InRuSc2 (#123) by PBEsol + Boltzmann transport (remark: the same calculation in r2SCAN missed its lab check) -> phonon-limited resistivity at 295 K (along a) 17.1 μΩ cm, phonon-limited resistivity at 295 K (along c) 9.65 μΩ cm, phonon-limited resistivity at 295 K (averaged over directions) 13.6 μΩ cm
hexagonal Ni3Sn by r2SCAN + Boltzmann transport (remark: this method missed its lab check) -> phonon-limited resistivity at 295 K (along a) 16.9 μΩ cm, phonon-limited resistivity at 295 K (along c) 6.91 μΩ cm, phonon-limited resistivity at 295 K (averaged over directions) 11.4 μΩ cm
blue gold (AuIn2) by r2SCAN + spin-orbit coupling + Boltzmann transport (remark: the same calculation in r2SCAN missed its lab check) -> phonon-limited resistivity at 295 K 8.55 μΩ cm, phonon-limited resistivity at 373 K 10.9 μΩ cm, phonon-limited resistivity at 673 K 19.7 μΩ cm
L12 LaPd3 (Pm-3m) by PBEsol + Boltzmann transport with electron-phonon scattering (remark: the same calculation in r2SCAN missed its lab check) -> phonon-limited resistivity at 295 K 7.25 μΩ cm, electron mean free path at 295 K, as ρλ over the phonon-limited resistivity 25.8 nm
AlB2-type TaB2 (P6/mmm) by PBEsol + Boltzmann transport (remark: the same calculation in r2SCAN missed its lab check) -> phonon-limited resistivity at 295 K (along a) 9.33 μΩ cm, phonon-limited resistivity at 295 K (along c) 9.07 μΩ cm, phonon-limited resistivity at 295 K (averaged over directions) 9.24 μΩ cm
NiAs-type scandium monotelluride (#194) by r2SCAN + Boltzmann transport with electron-phonon scattering (remark: this method missed its lab check; without dispersion, so weakly bound layers or chains may lie too far apart) -> phonon-limited resistivity at 295 K (along a) 61.9 μΩ cm, phonon-limited resistivity at 295 K (along c) 27.6 μΩ cm, phonon-limited resistivity at 295 K (from the conductivity's mean over directions) 43.8 μΩ cm, electron mean free path at 295 K, as ρλ over the phonon-limited resistivity 4.53 nm
PbSr (#63), lattice parameters ordered b > a > c by r2SCAN + Boltzmann transport with electron-phonon scattering (remark: this method missed its lab check) -> phonon-limited resistivity at 295 K (along a) 34.1 μΩ cm, phonon-limited resistivity at 295 K (along b) 73.3 μΩ cm, phonon-limited resistivity at 295 K (along c) 26.3 μΩ cm, phonon-limited resistivity at 295 K (from the conductivity's mean over directions) 37.0 μΩ cm, electron mean free path at 295 K, as ρλ over the phonon-limited resistivity 9.68 nm
breithauptite (nickel antimonide) (#194) by r2SCAN + Boltzmann transport with electron-phonon scattering (remark: this method missed its lab check) -> phonon-limited resistivity at 295 K (along a) 7.62 μΩ cm, phonon-limited resistivity at 295 K (along c) 9.86 μΩ cm, phonon-limited resistivity at 295 K (from the conductivity's mean over directions) 8.25 μΩ cm, electron mean free path at 295 K, as ρλ over the phonon-limited resistivity 12.2 nm
Rh2Si2Y (#139) by r2SCAN + spin-orbit coupling + Boltzmann transport (remark: the same calculation in r2SCAN missed its lab check) -> phonon-limited resistivity at 295 K (along a) 26.2 μΩ cm, phonon-limited resistivity at 295 K (along c) 12.1 μΩ cm, phonon-limited resistivity at 295 K (averaged over directions) 18.9 μΩ cm
BaPt (#194) by PBEsol + Boltzmann transport with electron-phonon scattering (remark: the same calculation in r2SCAN missed its lab check) -> phonon-limited resistivity at 295 K (along a) 26.8 μΩ cm, phonon-limited resistivity at 295 K (along c) 29.8 μΩ cm, phonon-limited resistivity at 295 K (from the conductivity's mean over directions) 27.7 μΩ cm, electron mean free path at 295 K, as ρλ over the phonon-limited resistivity 18.2 nm
TlS (R-3m) by r2SCAN + Boltzmann transport with electron-phonon scattering (remark: this method missed its lab check; without dispersion, so weakly bound layers or chains may lie too far apart; its Fermi surface is small, so slight doping could change this greatly; it has a gap, or nearly one, in some functional, so may be no metal) -> phonon-limited resistivity at 295 K (along a) 557 μΩ cm, phonon-limited resistivity at 295 K (along c) 156 μΩ cm, phonon-limited resistivity at 295 K (from the conductivity's mean over directions) 300 μΩ cm, electron mean free path at 295 K, as ρλ over the phonon-limited resistivity 10.2 nm
CaCu5-type Cu5Y by r2SCAN + Boltzmann transport (remark: this method missed its lab check) -> phonon-limited resistivity at 295 K (along a) 11.8 μΩ cm, phonon-limited resistivity at 295 K (along c) 5.42 μΩ cm, phonon-limited resistivity at 295 K (averaged over directions) 8.49 μΩ cm